First-principles data

compound, space group, theory, remark, result, experiment
CaAlO(BO3), Ccc2, r²SCAN, -, "κ_lat along the a axis at room temperature from the phonon Boltzmann equation in r2SCAN 3.72 W/m-K; component of the lattice thermal conductivity tensor along b at room temperature (DFT-r2SCAN, BTE) 2.84 W/m-K; phonon thermal conductivity along the c axis at room temperature from r2SCAN Boltzmann transport calculations 4.61 W/m-K; cutoff MFP giving half of the total lattice thermal conductivity at room temperature by the BTE with the r2SCAN meta-GGA 26.5 nm; average lattice thermal conductivity κ_L at room temperature without isotope scattering (Boltzmann transport equation, r2SCAN) 3.77 W/m-K; four-phonon scattering fraction for heat-carrying modes at room temperature from the Boltzmann transport equation with r2SCAN 13.5 %", -
GaAl2Te3, C2/m, r2SCAN+D4, -, "κ_lat along the a axis at room temperature from the phonon Boltzmann equation in r2SCAN 1.85 W/m-K; component of the lattice thermal conductivity tensor along b at room temperature (DFT-r2SCAN, BTE) 12.72 W/m-K; phonon thermal conductivity along the c axis at room temperature from r2SCAN Boltzmann transport calculations 2.65 W/m-K; four-phonon scattering fraction for heat-carrying modes at room temperature from the Boltzmann transport equation with r2SCAN 9.0 %; cutoff MFP giving half of the total lattice thermal conductivity at room temperature by the BTE with the r2SCAN meta-GGA 64.3 nm; average lattice thermal conductivity κ_L at room temperature without isotope scattering (Boltzmann transport equation, r2SCAN) 6.30 W/m-K", -
Mg2Si2AsP3, C2, r²SCAN, -, "κ_lat along the a axis at room temperature from the phonon Boltzmann equation in r2SCAN 19.11 W/m-K; component of the lattice thermal conductivity tensor along b at room temperature (DFT-r2SCAN, BTE) 18.44 W/m-K; phonon thermal conductivity along the c axis at room temperature from r2SCAN Boltzmann transport calculations 21.05 W/m-K; cutoff MFP giving half of the total lattice thermal conductivity at room temperature by the BTE with the r2SCAN meta-GGA 187.5 nm; average lattice thermal conductivity κ_L at room temperature without isotope scattering (Boltzmann transport equation, r2SCAN) 20.24 W/m-K; four-phonon scattering fraction for heat-carrying modes at room temperature from the Boltzmann transport equation with r2SCAN 6.4 %", -
Ga2SiS, I-42d, r²SCAN, -, "κ_lat along the a axis at room temperature from the phonon Boltzmann equation in r2SCAN 12.85 W/m-K; component of the lattice thermal conductivity tensor along b at room temperature (DFT-r2SCAN, BTE) 12.85 W/m-K; phonon thermal conductivity along the c axis at room temperature from r2SCAN Boltzmann transport calculations 13.38 W/m-K; cutoff MFP giving half of the total lattice thermal conductivity at room temperature by the BTE with the r2SCAN meta-GGA 178.0 nm; average lattice thermal conductivity κ_L at room temperature without isotope scattering (Boltzmann transport equation, r2SCAN) 13.22 W/m-K; four-phonon scattering fraction for heat-carrying modes at room temperature from the Boltzmann transport equation with r2SCAN 9.2 %", -
zinc-blende ZnS, F-43m, r2SCAN+rVV10, -, "κ_lat along the a axis at room temperature from the phonon Boltzmann equation in r2SCAN 38.64 W/m-K; component of the lattice thermal conductivity tensor along b at room temperature (DFT-r2SCAN, BTE) 38.64 W/m-K; phonon thermal conductivity along the c axis at room temperature from r2SCAN Boltzmann transport calculations 38.64 W/m-K; cutoff MFP giving half of the total lattice thermal conductivity at room temperature by the BTE with the r2SCAN meta-GGA 303.4 nm; average lattice thermal conductivity κ_L at room temperature without isotope scattering (Boltzmann transport equation, r2SCAN) 44.46 W/m-K; four-phonon scattering fraction for heat-carrying modes at room temperature from the Boltzmann transport equation with r2SCAN 20.0 %", "thermal conductivity 0.27 W/(cm K), or 27 W/(m K) (cubic, 300 K), thermal conductivity 27 W/(m K) (cubic, single crystal, undoped)"
FeSbSe, P21/c, r2SCAN+rVV10, -, "κ_lat along the a axis at room temperature from the phonon Boltzmann equation in r2SCAN 17.74 W/m-K; component of the lattice thermal conductivity tensor along b at room temperature (DFT-r2SCAN, BTE) 16.74 W/m-K; phonon thermal conductivity along the c axis at room temperature from r2SCAN Boltzmann transport calculations 17.72 W/m-K; cutoff MFP giving half of the total lattice thermal conductivity at room temperature by the BTE with the r2SCAN meta-GGA 97.8 nm; average lattice thermal conductivity κ_L at room temperature without isotope scattering (Boltzmann transport equation, r2SCAN) 17.95 W/m-K; four-phonon scattering fraction for heat-carrying modes at room temperature from the Boltzmann transport equation with r2SCAN 1.8 %", -
LiMn(PO4)(OH) (lithium manganese hydroxyphosphate), P-1, r²SCAN, without scattering by spins, "κ_lat along the a axis at room temperature from the phonon Boltzmann equation in r2SCAN 5.46 W/m-K; component of the lattice thermal conductivity tensor along b at room temperature (DFT-r2SCAN, BTE) 5.39 W/m-K; phonon thermal conductivity along the c axis at room temperature from r2SCAN Boltzmann transport calculations 4.60 W/m-K; average lattice thermal conductivity κ_L at room temperature without isotope scattering (Boltzmann transport equation, r2SCAN) 5.38 W/m-K; lattice thermal conductivity along the most conductive direction at room temperature (BTE, r2SCAN) 6.63 W/m-K", -
zinc-blende beryllium selenide, -, r²SCAN, -, "κ_lat along the a axis at room temperature from the phonon Boltzmann equation in r2SCAN 100.19 W/m-K; component of the lattice thermal conductivity tensor along b at room temperature (DFT-r2SCAN, BTE) 100.19 W/m-K; phonon thermal conductivity along the c axis at room temperature from r2SCAN Boltzmann transport calculations 100.19 W/m-K; cutoff MFP giving half of the total lattice thermal conductivity at room temperature by the BTE with the r2SCAN meta-GGA 124.2 nm; average lattice thermal conductivity κ_L at room temperature without isotope scattering (Boltzmann transport equation, r2SCAN) 239.99 W/m-K; four-phonon scattering fraction for heat-carrying modes at room temperature from the Boltzmann transport equation with r2SCAN 8.0 %", -
Ba2YInSe5, Cmc21, r²SCAN, -, "κ_lat along the a axis at room temperature from the phonon Boltzmann equation in r2SCAN 2.60 W/m-K; component of the lattice thermal conductivity tensor along b at room temperature (DFT-r2SCAN, BTE) 0.84 W/m-K; phonon thermal conductivity along the c axis at room temperature from r2SCAN Boltzmann transport calculations 1.13 W/m-K; cutoff MFP giving half of the total lattice thermal conductivity at room temperature by the BTE with the r2SCAN meta-GGA 19.9 nm; average lattice thermal conductivity κ_L at room temperature without isotope scattering (Boltzmann transport equation, r2SCAN) 1.54 W/m-K; four-phonon scattering fraction for heat-carrying modes at room temperature from the Boltzmann transport equation with r2SCAN 7.5 %", -
OsAs4, C2/m, r²SCAN, -, "κ_lat along the a axis at room temperature from the phonon Boltzmann equation in r2SCAN 25.88 W/m-K; component of the lattice thermal conductivity tensor along b at room temperature (DFT-r2SCAN, BTE) 31.09 W/m-K; phonon thermal conductivity along the c axis at room temperature from r2SCAN Boltzmann transport calculations 21.59 W/m-K; cutoff MFP giving half of the total lattice thermal conductivity at room temperature by the BTE with the r2SCAN meta-GGA 89.0 nm; average lattice thermal conductivity κ_L at room temperature without isotope scattering (Boltzmann transport equation, r2SCAN) 26.53 W/m-K; four-phonon scattering fraction for heat-carrying modes at room temperature from the Boltzmann transport equation with r2SCAN 3.3 %", -
In2SiO5, I41/amd, r²SCAN, -, "κ_lat along the a axis at room temperature from the phonon Boltzmann equation in r2SCAN 12.34 W/m-K; component of the lattice thermal conductivity tensor along b at room temperature (DFT-r2SCAN, BTE) 12.34 W/m-K; phonon thermal conductivity along the c axis at room temperature from r2SCAN Boltzmann transport calculations 7.73 W/m-K; cutoff MFP giving half of the total lattice thermal conductivity at room temperature by the BTE with the r2SCAN meta-GGA 40.0 nm; average lattice thermal conductivity κ_L at room temperature without isotope scattering (Boltzmann transport equation, r2SCAN) 10.82 W/m-K; four-phonon scattering fraction for heat-carrying modes at room temperature from the Boltzmann transport equation with r2SCAN 7.5 %", -
Zn3BeS4, R3m, r2SCAN+rVV10, -, "κ_lat along the a axis at room temperature from the phonon Boltzmann equation in r2SCAN 21.25 W/m-K; component of the lattice thermal conductivity tensor along b at room temperature (DFT-r2SCAN, BTE) 21.25 W/m-K; phonon thermal conductivity along the c axis at room temperature from r2SCAN Boltzmann transport calculations 18.02 W/m-K; cutoff MFP giving half of the total lattice thermal conductivity at room temperature by the BTE with the r2SCAN meta-GGA 170.6 nm; average lattice thermal conductivity κ_L at room temperature without isotope scattering (Boltzmann transport equation, r2SCAN) 21.70 W/m-K; four-phonon scattering fraction for heat-carrying modes at room temperature from the Boltzmann transport equation with r2SCAN 12.4 %", -
Ge2SeS, P-1, r2SCAN+rVV10, -, "κ_lat along the a axis at room temperature from the phonon Boltzmann equation in r2SCAN 4.79 W/m-K; component of the lattice thermal conductivity tensor along b at room temperature (DFT-r2SCAN, BTE) 4.78 W/m-K; phonon thermal conductivity along the c axis at room temperature from r2SCAN Boltzmann transport calculations 2.06 W/m-K; cutoff MFP giving half of the total lattice thermal conductivity at room temperature by the BTE with the r2SCAN meta-GGA 31.9 nm; average lattice thermal conductivity κ_L at room temperature without isotope scattering (Boltzmann transport equation, r2SCAN) 4.03 W/m-K; four-phonon scattering fraction for heat-carrying modes at room temperature from the Boltzmann transport equation with r2SCAN 9.8 %", -
Sr3GeO, Pnma, r²SCAN, -, "κ_lat along the a axis at room temperature from the phonon Boltzmann equation in r2SCAN 1.93 W/m-K; component of the lattice thermal conductivity tensor along b at room temperature (DFT-r2SCAN, BTE) 2.01 W/m-K; phonon thermal conductivity along the c axis at room temperature from r2SCAN Boltzmann transport calculations 2.08 W/m-K; cutoff MFP giving half of the total lattice thermal conductivity at room temperature by the BTE with the r2SCAN meta-GGA 9.2 nm; average lattice thermal conductivity κ_L at room temperature without isotope scattering (Boltzmann transport equation, r2SCAN) 2.02 W/m-K; four-phonon scattering fraction for heat-carrying modes at room temperature from the Boltzmann transport equation with r2SCAN 12.3 %", -
TlTaSe3, Pnma, r2SCAN+rVV10, -, "κ_lat along the a axis at room temperature from the phonon Boltzmann equation in r2SCAN 0.33 W/m-K; component of the lattice thermal conductivity tensor along b at room temperature (DFT-r2SCAN, BTE) 1.75 W/m-K; phonon thermal conductivity along the c axis at room temperature from r2SCAN Boltzmann transport calculations 0.31 W/m-K; cutoff MFP giving half of the total lattice thermal conductivity at room temperature by the BTE with the r2SCAN meta-GGA 3.5 nm; average lattice thermal conductivity κ_L at room temperature without isotope scattering (Boltzmann transport equation, r2SCAN) 0.81 W/m-K; four-phonon scattering fraction for heat-carrying modes at room temperature from the Boltzmann transport equation with r2SCAN 19.0 %", -
Mg2InAsN4, Pmn21, r²SCAN, -, "κ_lat along the a axis at room temperature from the phonon Boltzmann equation in r2SCAN 39.12 W/m-K; component of the lattice thermal conductivity tensor along b at room temperature (DFT-r2SCAN, BTE) 30.02 W/m-K; phonon thermal conductivity along the c axis at room temperature from r2SCAN Boltzmann transport calculations 39.44 W/m-K; cutoff MFP giving half of the total lattice thermal conductivity at room temperature by the BTE with the r2SCAN meta-GGA 435.2 nm; average lattice thermal conductivity κ_L at room temperature without isotope scattering (Boltzmann transport equation, r2SCAN) 36.74 W/m-K; four-phonon scattering fraction for heat-carrying modes at room temperature from the Boltzmann transport equation with r2SCAN 2.4 %", -